Formula, Symmetry, Theory, Heat of formation [eV per atom]
cubic Dy₄Pd₅Bi₄, P4̄3m, DFT-r2SCAN, -0.95
tetragonal CuAuBr₄, I4̄, r2SCAN+rVV10, -0.25
ZrBrCl, P-6m2, r2SCAN+rVV10, -1.77
monoclinic SrBiSb, P2₁/m, r2SCAN+rVV10, -0.78
tetragonal K₂HgI₂F₂, I4/mmm, optB86b-vdW, -1.66
monoclinic SrReN₃, Cc, BEEF-vdW, -0.46
orthorhombic KNbO₂F₂, Cmc2₁, r2SCAN+rVV10, -3.09
tetragonal Y₇Mg₃Ru₄Cl₂, P4mm, r2SCAN+rVV10, -0.65
trigonal LiNiZrN₂, P3m1, DFT-r2SCAN, -0.91
LiIn2, I4/mmm, DFT-r2SCAN, -0.23
rhombohedral Sc₃B₄S, R3̄m, DFT-r2SCAN, -1.14
rhombohedral PbZnF₆, R3̄, DFT-r2SCAN, -2.29
SrIn2As2, P63/mmc, DFT-HSE06, -0.73
trigonal Mg₃Ga₄S₉, P3̄m1, r2SCAN+rVV10, -1.16
hexagonal MgRh₃B₄, P6₃/m, DFT-r2SCAN, -0.38
RbLiCl2, I-42d, r2SCAN+rVV10, -2.17